Calculated properties

Si hop via Si0–Si2+–O at the (001) Si/SiO₂ interface (model A, entry 22, d_Si–Si = 2.38 Å, θ_Si–O–Si = 139°) / PET-MAD (a learned potential, repeats: 2x2x1) / formation energy relative to the atom in crystalline Si 3.70 eV
boron migration via Si³⁺–Si³⁺–O in Si(001)/SiO₂ interface model B (entry 2, d(Si–Si) = 2.26 Å, ∠Si–O–Si = 125°) / HSE06 (VASP, on relaxed structures, arrangements: 3) / formation energy relative to the atom in crystalline Si 4.13 eV
P hopping along Si⁰-Sn(for Si²⁺)-O at a Si(001)/SiO2 interface, model A (entry 32: Si-Si 2.36 Å, Si-O-Si 142°) / HSE06 / formation energy relative to the atom in crystalline Si 0.67 eV
Si(0)-Si(III)-O hop of C at the interface of (110) silicon with SiO₂ (structural model H, entry 17, 2.34 Å Si-Si bond, 129° Si-O-Si angle) / HSE06 (CP2K, on relaxed structures, auxiliary basis: admm-tz2p) / formation energy relative to the atom in crystalline Si 1.94 eV
elementary boron diffusion step via Se–Si⁴⁺–O around site 27 in model B of the Si(111)–SiO₂ boundary (substitutional Se at one O position, 142° and 136° Si–O–Si angles) / HSE06 / formation energy relative to the atom in crystalline Si 1.02 eV
H hopping along Si¹⁺-O-Si⁴⁺ at a Si(110)/SiO2 interface, model D (across 16: Si-O-Si 140°) / r2SCAN (VASP, relaxed, mesh: 4) / formation energy relative to the atom in crystalline Si -0.09 eV
lithium diffusion via the O–Si⁴⁺–O path around site 20 (∠Si–O–Si = 149° and 144°) in model B of the -1.5%-strained Si(001)/SiO₂ interface / HSE06 (VASP, on a learned potential's structure, mesh: 2) / formation energy relative to the atom in crystalline Si -0.87 eV
antimony jump along Si(IV)-O-Si(IV) in amorphous SiO₂ model A (across bridge 1, Si-O-Si bond angle of 119°) / HSE06 / formation energy relative to the atom in crystalline Si 3.41 eV / energy change in the hop -0.300 eV / migration barrier 0.29 eV
elementary diffusion step of Pb across the O–Ge–O unit, with Si(IV) replaced by Ge, at the SiO₂-on-Si(111) boundary (structural model A, around site 1, 117° and 117° Si–O–Si bridges) / r2SCAN (VASP, relaxed, arrangements: 6, cutoff ev: 600, force limit: 0.015, mesh: 3) / formation energy relative to the atom in crystalline Si 0.4 eV
diffusion of gallium via Si⁰–Si²⁺–O in Si(001)/SiO₂ interface model B (entry 34, d(Si–Si) = 2.34 Å, ∠Si–O–Si = 145°) / HSE06 (VASP, on relaxed structures, force limit: 0.015) / formation energy relative to the atom in crystalline Si 2.41 eV
O–Si(IV)–O jump of calcium around site 110 (∠Si–O–Si = 150° and 144°) in model A of amorphous SiO₂ strained by +2.0% / r2SCAN (CP2K, on a learned potential's structure) / formation energy relative to the atom in crystalline Si -0.71 eV / migration barrier 0 eV
Ge jump along the O-Si⁴⁺-O unit around site 8 (Si-O-Si bond angles of 127° and 136°) in model D of the Si(110)-SiO₂ interface / HSE06 (VASP, on a learned potential's structure, mesh: 2) / formation energy relative to the atom in crystalline Si 4.42 eV